First-principles data

Task: estimate the PET-OMat-S (machine-learned potential) result for In2AlSb2As (space group P3m1, #156).
Answer: elastic stiffness c44 19.47 GPa, Hill-averaged Poisson ratio 0.288, Vickers hardness HV from an empirical formula 3.281 GPa, speed of sound (longitudinal, polycrystalline) 3.830 km/s, speed of sound (shear waves, polycrystal) 2.090 km/s and θD from elastic constants 218.6 K

Task: estimate the PET-OMAD-S (machine-learned potential) result for Sc2InN3 (space group Immm, #71) (applied [100]–[010] shear of +4.5%).
Answer: minimum optical phonon frequency ω_min at the Γ point (imaginary modes negative) 144.3 1/cm